Simulation summary

compound & case & functional & remark & lowest principal elastic dipole moment at charge +3 and EF = Ev (positive sign: defect expands the lattice) [eV] & median eigenvalue of Pij for q = +3 and EF = Ev (positive = lattice expansion) [eV] & largest principal value of the elastic dipole tensor in charge state +3 with the Fermi level at the VBM (positive for lattice expansion) [eV] \\
\hline
GaN (gallium(III) nitride) & point defect Feᵢ, lowest-energy structure taken separately for each charge & HSEsol & not checked against measurements & 11.8 & 22.1 & 22.1 \\